First-principles data

compound, symmetry, system, functional, remark, result
"(2×1) Si(100) with Cl on every dimer atom, one each", -, "etch step (*Si)GeCl3 → *SiCl + GeCl2(g) (GeCl2 leaving; once the site has reacted with 2 Cl2; Ge in place of the reacting Si atom), surface area of 1.18 nm² per cell", HSE06-D3(BJ)//r²SCAN+rVV10 with a ωB97M-V cluster correction, r2SCAN+rVV10 missed its lab check on desorption; includes the strain of a crowded layer, reaction energy (to the separated products) -0.50 eV; desorption energy of the gaseous product 0.44 eV
wurtzite AlN with Mg on 8.33% of the cation sites and Zr on 8.33% of the cation sites, -, "stress-free, one quasi-random Al40Mg4Zr4N48 cell, single domain", LDA, not checked against measurements, "piezoelectric constant e33 2.10 C/m²; piezoelectric constant e31 -0.74 C/m²; piezoelectric constant e15 -0.37 C/m²; piezoelectric constant e31,f of a clamped film -1.62 C/m²"
periclase (MgO), -, Er substitutional on Mg (Er_Mg), HSE06 + a hydrogenic model with r²SCAN's band mass, the host's gap may be too narrow; this method missed its lab check; 4f levels left out, transition level above valence band (+1/0) 6.49 eV; transition level below conduction band (+1/0) 0.05 eV
bare molybdenum(110), -, "reaction HfCl4 → HfCl3* + Cl* at a full inhibitor layer of aniline (bound by aniline → C6H6N* + ½ H2; 2.6 per nm²), A = 1.54 nm² per cell", optB88-vdW//r²SCAN+rVV10, "not checked against measurements; the inhibitors move aside, over an unknown barrier", reaction energy (from the separated reactants to the adsorbed products) -0.63 eV
isolated neutral Ir–Pt diatomic system, -, "state: lowest found, energy reference: free atoms", scalar-relativistic ωB97M-V, not checked against measurements, interaction energy (0.45 Å apart) 7866.8 eV; interaction energy (0.5 Å apart) 5478.4 eV; interaction energy (0.6 Å apart) 2804.1 eV; interaction energy (0.7 Å apart) 1549.8 eV; interaction energy (0.8 Å apart) 891.8 eV; interaction energy (0.9 Å apart) 527.0 eV
gaseous Si5H12, -, name: neopentasilane, binary-encounter-Bethe (BEB) theory on Hartree-Fock orbitals with an ωB97M-V threshold, not checked against measurements, total electron-impact ionization cross section at 10 eV 0.178 Å²; total electron-impact ionization cross section at 12 eV 1.48 Å²; total electron-impact ionization cross section at 15 eV 4.38 Å²; total electron-impact ionization cross section at 20 eV 9.93 Å²; total electron-impact ionization cross section at 30 eV 17.1 Å²; total electron-impact ionization cross section at 50 eV 21.2 Å²
excess Zn atom in a SiC:H dielectric with 42% H, -, "charge state q = +2, electron chemical potential at midgap, average over the cells' most stable sites", r²SCAN, not checked against measurements; the glass is a bond-switching model; charge or spin leaves the guest in some cells, solution energy (against bulk Zn) 4.16 eV; solution energy (against a free Zn atom) 2.69 eV
monoclinic HfO2, P2_1/c, "F substitutional on O neighboring an O vacancy (F_O–V_O), O sites: CN = 4 to Hf, d_avg = 2.20 Å, and CN = 3 to Hf, d_avg = 2.08 Å, M = 0 μB (q = +1), 1 μB (q = 0)", HSE06, -, mass-weighted displacement ΔQ between the charge states (+1/0) 2.42 amu^½ Å; largest displacement of an atom between the charge states (+1/0) 0.12 Å
"Ti-site co-substituted BaTiO3 perovskite (1 Mg + 2 Ta, 8-f.u. cell)", -, "lowest-energy configuration found, relaxed to zero stress, space group Cm", LDA, not checked against measurements, computed band gap 2.09 eV
corundum (Al2O3), -, "Ru diffusing interstitially, path: the lowest for long-range travel within one plane, charge +1", r²SCAN, a rival form or path lies close; the supercell may bias an open shell's anisotropy; not checked against measurements, migration barrier at a hydrostatic volume change of -1.5% 2.887 eV; migration barrier at a hydrostatic volume change of +1.5% 2.691 eV; migration barrier at -2% biaxial strain in the (001) plane 2.737 eV; migration barrier at +2% biaxial strain in the (001) plane 2.740 eV; migration barrier at -1% strain under uniaxial stress along [100] in the most favourable orientation 2.759 eV; migration barrier at +1% strain under uniaxial stress along [100] in the most favourable orientation 2.746 eV
bond scission of adsorbed Ru(C2H5)Cl3 that gives Ru(C2H4)Cl3* and H* on ruthenium (0001), -, -, optB88-vdW//rev-vdW-DF2, this method puts whole depositions too far uphill, reaction energy (each species adsorbed separately) -0.37 eV
In dangling bond with two P and one O back bonds near the interface between Al2O3 and In-terminated InP(001), -, "0.4 Å into the InP from interface 2, the lower cation-terminated (001) face of InP against Al2O3, total charge 0, reaction: among the atoms of In• + HF, a step that breaks In-O, In-O, Al-O and O-H and forms In-O, In-O, In-O and O-H", LC-ωPBE, one path at one site in one model; not checked against measurements, reaction energy from separated reactants to separated products 0.55 eV